ZnRh6Ir (space group P4/mmm)
functional: MS2
density of states within about 0.4 eV of the Fermi energy: 0.917 states/eV per atom

Ni3PtLa4 (space group Pmm2)
functional: SOGGA
density of states within about 0.4 eV of the Fermi energy: 0.801 states/eV per atom

Pt12Ni3Cu (space group P4/mmm), Ag substituting for Pt (site 3 of 5), 8.33% Ag
functional: OFR2
density of states within about 0.4 eV of the Fermi energy: 1.168 states/eV per atom
spin polarization near the Fermi level: -26.57 %
largest local magnetic moment (spin contribution): 0.786 μ_B

CoIr4La2As3 (space group P-4m2)
functional: r²SCAN+rVV10
density of states within about 0.4 eV of the Fermi energy: 0.469 states/eV per atom
spin polarization near the Fermi level: -14.00 %
largest local magnetic moment (spin contribution): 2.127 μ_B

ZnCuO2 (space group P4/mmm)
functional: LDA+U
density of states within about 0.4 eV of the Fermi energy: 0.373 states/eV per atom

HfNi2Ge2 (space group I4/mmm), Cu_Ni, 10% Cu doping
functional: r²SCAN
density of states within about 0.4 eV of the Fermi energy: 0.509 states/eV per atom

Au2Zn2In (space group P4/mbm), neutral Au-on-In antisite, 30-atom cell
functional: r²SCAN+D3(BJ)
density of states within about 0.4 eV of the Fermi energy: 0.278 states/eV per atom

InCu (space group P6_3/mmc), neutral Cu_In, 24-atom host supercell
functional: HSE
density of states within about 0.4 eV of the Fermi energy: 0.296 states/eV per atom

In2Ba6O (space group P2_1/c), neutral N_i, 36-atom host supercell
functional: GGA-PBEsol
density of states within about 0.4 eV of the Fermi energy: 0.910 states/eV per atom

Ag5SrSe4 (space group Immm), neutral V_Ag (4-fold site), 30-atom host supercell
functional: r²SCAN
density of states within about 0.4 eV of the Fermi energy: 0.418 states/eV per atom

AgCrY2C (space group P4/mmm), In_Ag, 1/6 substitution
functional: GGA-PBEsol
density of states within about 0.4 eV of the Fermi energy: 0.577 states/eV per atom
spin polarization near the Fermi level: -19.25 %
net μ_spin per cell: 13.83 μ_B
largest local magnetic moment (spin contribution): 2.045 μ_B

Bi4InSe7 (space group P-3m1), neutral V_Bi (site 1 of 2), 36-atom host supercell
functional: LDA
remark: doubtful: the average over energy may be far from the value at the Fermi level itself, and can even change the other way
density of states within about 0.4 eV of the Fermi energy: 0.152 states/eV per atom

SnTiZr (space group P31m), neutral Ti_Zr, 27-atom host supercell
functional: optB88-vdW
density of states within about 0.4 eV of the Fermi energy: 0.866 states/eV per atom

Y3AsTe2 (space group P-3m1), Zr_Y (next to 3 As and 3 Te), 1/12 substitution
functional: GGA-PBEsol
density of states within about 0.4 eV of the Fermi energy: 0.515 states/eV per atom

Ag2MgBa3 (space group P4/mmm)
functional: GGA-PBEsol
density of states within about 0.4 eV of the Fermi energy: 0.881 states/eV per atom

Hf7Nb12Mo2W7C21 (space group P1), middle pair
functional: r²SCAN
density of states within about 0.4 eV of the Fermi energy: 0.294 states/eV per atom

Ni4SrO8 (space group R-3m), Co_Ni (site 1 of 2), 25% Co doping
functional: GGA-PBEsol
density of states within about 0.4 eV of the Fermi energy: 0.585 states/eV per atom
spin polarization near the Fermi level: 32.75 %
net μ_spin per cell: 0.890 μ_B
largest local magnetic moment (spin contribution): 0.226 μ_B

Ga3Co4Ge (space group R3), Sb_Ge, 1/4 substitution
functional: MS-PBEl
density of states within about 0.4 eV of the Fermi energy: 0.494 states/eV per atom
spin polarization near the Fermi level: -35.48 %
net μ_spin per cell: 11.88 μ_B
largest local magnetic moment (spin contribution): 1.075 μ_B

NbScSi (space group I4/mmm), neutral Sc_Nb, 30-atom host supercell
functional: r²SCAN+rVV10
density of states within about 0.4 eV of the Fermi energy: 0.824 states/eV per atom

NiPd4Mg5 (space group P4/mmm)
functional: v2-sregTM
density of states within about 0.4 eV of the Fermi energy: 0.350 states/eV per atom

Ti4Zr3N7 (space group R-3m), C_N (site 4 of 4), 4.76% C doping
functional: r²SCAN
density of states within about 0.4 eV of the Fermi energy: 0.373 states/eV per atom

AlAg4Mg3 (space group I4/mmm)
functional: r²SCAN
density of states within about 0.4 eV of the Fermi energy: 0.222 states/eV per atom

Au2Mg2Ca (space group P2/m), Ni_Au, 1/12 substitution
functional: GGA-PBEsol
density of states within about 0.4 eV of the Fermi energy: 0.467 states/eV per atom

CaF2-type NiSi2, vanadium dopant on a silicon site, 3.85% V doping
functional: r²SCAN
density of states within about 0.4 eV of the Fermi energy: 0.285 states/eV per atom
spin polarization near the Fermi level: 18.40 %
net μ_spin per cell: 2.846 μ_B
largest local magnetic moment (spin contribution): 1.915 μ_B